First-principles data

We ran r2SCAN on the (211) tetragonal MnV2O4 surface [I4_1/amd] and found that its surface energy σ is 1.50 J m⁻².
When rhombohedral BiAlO3 [R3c] is calculated with HSE06, the calculated smallest valence-to-conduction band separation at the same k-point is 4.08 eV.
When Os in dilute solid solution in Hf4N5 [I4/m] is calculated with r2SCAN, the solution energy of Os relative to its pure element is 2.63 eV, the Os dissolution enthalpy under solute-saturated conditions is 2.63 eV and the misfit volume of Os is -3.6 Å³.
We ran r²SCAN+rVV10 on Bi3InTe6 [R3m] and found that its enthalpy of formation is -0.29 eV per atom.
We ran r2SCAN on Fe3Ga3Si2 [P-1] and found that its mass density is 7.01 g/cm3, its energy above the convex hull of competing phases is 154 meV atom⁻¹, its energy of cohesion is 4.02 eV per atom and its total DOS at the Fermi energy is 0.32 per eV per atom.
We ran r2SCAN on the (110) surface of Hf2MoIn [Fm-3m] and found that its surface energy σ is 1.86 J m⁻².
We ran r2SCAN on a neutral missing zinc atom (v_Zn) in Zn3MoN4 [Pmn2_1] (remark: unsure) and found that its M_tot(with vacancy) − M_tot(pristine) is 0.00 μB.
We ran r²SCAN+rVV10 on Cs2Te2 [P63/mmc] and found that its V/N is 50.0 Å³/atom.
When Mn2Pd5Cu [I4/mmm] is calculated with r2SCAN, the G-modulus is 61 GPa and the tensile modulus is 163 GPa.
When Pt3Sb2 [Ibam] is calculated with r2SCAN, the enthalpy of formation is -0.38 eV per atom.
When a zinc interstitial (Zn_i) in ThFeAsN [P4/nmm] is calculated with r2SCAN (remark: with the framework broken), the Zn–host binding energy for a single guest atom is -2.68 eV.
We ran PBEsol on spinel ZnGa2O4 [Fd-3m] and found that its mass density is 6.16 g/cm3 and its energy above the convex hull of competing phases is -60 meV atom⁻¹. Experimentally, it has a density of 6.17 g/cm³ (spinel, single crystal).
We ran r2SCAN on CaMg6Ga2 [P4/mmm] and found that its lowest energy change on exchanging the positions of two dissimilar atoms is 0.88 eV.
When Sr6YAl(BO3)6 [R-3] is calculated with r2SCAN, the V/N is 12.1 Å³/atom.
We ran HSE06 on MgZnS2 [Pna2_1] and found that its calculated VBM–CBM gap is 4.08 eV.
We ran r2SCAN on Ca2BiGaO6 [P2_1/c] and found that its K0 is 153 GPa.